Simulation summary

| Formula | Case | Theory | Remark | Result |
|---|---|---|---|---|
| the gas-phase reaction GeH4 → GeH2 + H2 | - | CCSD(T)//PBE0-D3(BJ) | not checked against measurements | ΔrH(298 K) 160.9 kJ mol⁻¹ |
| gas-phase reaction CoBr2 + H2 → CoHBr + HBr | - | ωB97M-V//PBE0-D3(BJ) | not checked against measurements | ΔrH(298 K) 156.4 kJ mol⁻¹; free energy change ΔG for the reaction at 298 K, 1 bar 146 kJ mol⁻¹; free energy change ΔG for the reaction at 500 K, 1 bar 138 kJ mol⁻¹; free energy change ΔG for the reaction at 700 K, 1 bar 130 kJ mol⁻¹ |
| the gas-phase protolysis Ni(CH2CHCH2)Cp + HCl → Ni(CH2CHCH2)Cl + CpH | - | ωB97M-V//ωB97X-D3(BJ) | this method missed its lab check on transition metals' reaction enthalpies | reaction enthalpy ΔH_r (298 K) 45.2 kJ mol⁻¹; molar Gibbs energy change on reaction at 100 °C and a pressure of 1 bar 28.3 kJ mol⁻¹; molar Gibbs energy change on reaction at 200 °C and a pressure of 1 bar 24.0 kJ mol⁻¹; molar Gibbs energy change on reaction at 300 °C and a pressure of 1 bar 19.9 kJ mol⁻¹; molar Gibbs energy change on reaction at 400 °C and a pressure of 1 bar 15.9 kJ mol⁻¹ |
| gas-phase reaction TiCl3(NHiPr) → TiHCl3 + HN=CMe2 | - | ωB97M(2)//PBE0-D3(BJ) | not checked against measurements | ΔrH(298 K) 221.2 kJ mol⁻¹ |
| gas-phase reaction HfBr3 → HfBr2 + Br | - | ωB97M(2)//PBE0-D3(BJ) | not checked against measurements | heat of reaction, ΔH, at 298 K 434.4 kJ mol⁻¹ |
| the gas-phase reaction Al(NEt2)3 + NH3 → Al(NH2)(NEt2)2 + HNEt2 | - | ωB97M-V//PBE0-D3(BJ) | not checked against measurements | ΔrH(298 K) -4.3 kJ mol⁻¹; free energy change ΔG for the reaction at 298 K, 1 bar -21 kJ mol⁻¹; free energy change ΔG for the reaction at 500 K, 1 bar -33 kJ mol⁻¹; free energy change ΔG for the reaction at 700 K, 1 bar -45 kJ mol⁻¹ |
| gas-phase reaction CH3NC(CH3)NCO → CH3NC(CH3)N + CO | - | PBE0-D3(BJ) | not checked against measurements; a species has a lower, rearranged form | heat of reaction, ΔH, at 298 K 333.2 kJ mol⁻¹; Δ_rS(298 K, 1 bar) 173 J/(mol K) |
| gas-phase reaction Zn(C2H5)(dmap) → Zn(dmap) + C2H5 | dmap: 1-dimethylamino-2-propoxide | PBE0-D3(BJ) | not checked against measurements | heat of reaction, ΔH, at 298 K 275.6 kJ mol⁻¹; Δ_rS(298 K, 1 bar) 191 J/(mol K) |
| gas-phase oxidative addition Ru(PhEt) + H2O → RuH(PhEt)(OH) | PhEt: ethylbenzene | PBE0-D3(BJ)//ωB97X-D3(BJ) (ωB97X-V for some structures) | the same calculation in ωB97M-V missed its lab check on transition metals' reaction enthalpies | reaction enthalpy ΔH_r (298 K) -150.9 kJ mol⁻¹ |
| addition channel of the gas-phase WO2Cl2 + BCl3 reaction leading to WO(BCl2O)Cl3 | - | CCSD(T)//ωB97X-D3(BJ) | not checked against measurements | reaction enthalpy ΔH_r (298 K) -76.8 kJ mol⁻¹ |
| gas-phase reaction Ti(NEt2)4 + SiH4 → TiH(NEt2)3 + SiH3(NEt2) | - | PBE0-D3(BJ) | not checked against measurements | ΔrH(298 K) 48.7 kJ mol⁻¹; entropy change of the reaction at 298 K and 1 bar 51 J/(mol K) |
| gas-phase reaction SeI2 + NH3 → SeI(NH2) + HI | - | r2SCAN-D4//PBE0-D3(BJ) | not checked against measurements | ΔrH(298 K) 62.7 kJ mol⁻¹ |
| gas-phase reaction Hf(CH3O)3Cp + Si(OH)2(OSiH3)2 → Hf(OSi(OH)(OSiH3)2)(CH3O)2Cp + CH3OH | second reactant: a molecular model of a geminal silanol; surface modeled: silica | PBE0-D3(BJ)//ωB97X-D3(BJ) | not checked against measurements | reaction enthalpy ΔH_r (298 K) -36.6 kJ mol⁻¹ |
| gas-phase reaction Al(EtCp)(CH3)2 → Al(CH3)2 + EtCp | - | RPBE//PBE0-D3(BJ) | not checked against measurements | heat of reaction, ΔH, at 298 K 255.5 kJ mol⁻¹ |
| gas-phase reaction GeCl4 + NH3 → GeCl3(NH2) + HCl | - | PBE0-D3(BJ) | not checked against measurements | ΔrH(298 K) 38.6 kJ mol⁻¹; entropy change of the reaction at 298 K and 1 bar 20 J/(mol K) |
| gas-phase ligand substitution of TaF5 with SiH3N(CH3)2, giving Ta(N(CH3)2)F4 and releasing SiH3F | - | PW6B95-D3(BJ)//ωB97X-D3(BJ) | not checked against measurements | reaction enthalpy ΔH_r (298 K) -33.0 kJ mol⁻¹ |
| gas-phase abstraction TiCpCl3 + SiH3 → TiCpCl2 + SiH3Cl | - | CCSD(T)//ωB97X-D3(BJ) | the same calculation in ωB97M-V missed its lab check on transition metals' reaction enthalpies | reaction enthalpy ΔH_r (298 K) -99.2 kJ mol⁻¹ |
| gas-phase reaction Al(C2H5)2Cl → Al(C2H5)2 + Cl | - | CCSD(T)//PBE0-D3(BJ) | not checked against measurements | heat of reaction, ΔH, at 298 K 508.5 kJ mol⁻¹ |
| gas-phase reaction GaMe2(iBu) → GaHMe2 + Me2C=CH2 | - | ωB97M(2)//PBE0-D3(BJ) | not checked against measurements | ΔrH(298 K) 96.7 kJ mol⁻¹ |
| gas-phase abstraction Al(CH3CH(CH3)O)(CH3)2 + OH → Al(CH3CH(CH2)O)(CH3)2 + H2O | - | CCSD(T)//ωB97X-D3(BJ) | - | reaction enthalpy ΔH_r (298 K) -64.7 kJ mol⁻¹ |
| gas-phase reaction Hf(nBu)(NMe2)3 → HfH(NMe2)3 + C4H8 | C4H8: 1-butene | r2SCAN-D4//PBE0-D3(BJ) | not checked against measurements | ΔrH(298 K) 112.6 kJ mol⁻¹ |
| gas-phase reaction BHI2 → BHI + I | - | rev-vdW-DF2//PBE0-D3(BJ) | not checked against measurements | heat of reaction, ΔH, at 298 K 338.7 kJ mol⁻¹ |
| gas-phase reaction SiClI3 → SiClI + I2 | - | r2SCAN+rVV10//PBE0-D3(BJ) | not checked against measurements | heat of reaction, ΔH, at 298 K 291.9 kJ mol⁻¹ |
| the gas-phase protolysis WO2Cl2 + HCOOH → WO2(HCOO)Cl + HCl | - | r2SCAN-D4//ωB97X-D3(BJ) | the same calculation in ωB97M-V missed its lab check on transition metals' reaction enthalpies | reaction enthalpy ΔH_r (298 K) 16.4 kJ mol⁻¹ |
| oxidative addition reaction RhCl(CO) + HCl → RhHCl2(CO) in the gas phase | - | CCSD(T)//ωB97X-D3(BJ) | the same calculation in ωB97M-V missed its lab check on transition metals' reaction enthalpies | reaction enthalpy ΔH_r (298 K) -100.6 kJ mol⁻¹ |
| gas-phase abstraction reaction of H atoms with IrCl3 to give IrCl2 and HCl | - | CCSD(T)//ωB97X-D3(BJ) | the same calculation in ωB97M-V missed its lab check on transition metals' reaction enthalpies; strong spin-orbit coupling is left out | reaction enthalpy ΔH_r (298 K) -187.9 kJ mol⁻¹ |
| gas-phase reaction GeCl3(OtBu) → GeCl3(OH) + Me2C=CH2 | - | r2SCAN-D4//PBE0-D3(BJ) | not checked against measurements | ΔrH(298 K) 65.6 kJ mol⁻¹ |
| gas-phase reaction SiH3N(C(CH3)(NCH(CH3)2))(CH(CH3)2) → CH3CH(CH3)NC(CH3)NC(CH3)CH3 + SiH4 | - | rev-vdW-DF2//PBE0-D3(BJ) | not checked against measurements | heat of reaction, ΔH, at 298 K 117.3 kJ mol⁻¹ |
| gas-phase reaction Hdmpd → dmpd + H | Hdmpd: 2,4-dimethyl-1,3-pentadiene, dmpd: 2,4-dimethylpentadienyl | ωB97M-V//PBE0-D3(BJ) | not checked against measurements | heat of reaction, ΔH, at 298 K 350.8 kJ mol⁻¹ |
| gas-phase reaction Ru(C2H5)Cp(CO) + C6H5OH → RuH(OC6H5)(C2H5)Cp(CO) | second reactant: a molecular model of a phenolic hydroxyl; surface modeled: an oxidised carbon mask, or a resist | PBE0-D3(BJ)//ωB97X-D3(BJ) | not checked against measurements; a species has a lower, rearranged form | reaction enthalpy ΔH_r (298 K) 38.9 kJ mol⁻¹ |
| gas-phase reaction BiH2Br → BiH + HBr | - | CCSD(T)//PBE0-D3(BJ) | not checked against measurements; spin-orbit coupling is treated only roughly | ΔrH(298 K) 86.4 kJ mol⁻¹ |
| the gas-phase reaction Ag(NMe2) → AgH + MeN=CH2 | - | ωB97M-V//PBE0-D3(BJ) | not checked against measurements | ΔrH(298 K) 28.1 kJ mol⁻¹; free energy change ΔG for the reaction at 298 K, 1 bar -14 kJ mol⁻¹; free energy change ΔG for the reaction at 500 K, 1 bar -43 kJ mol⁻¹; free energy change ΔG for the reaction at 700 K, 1 bar -72 kJ mol⁻¹ |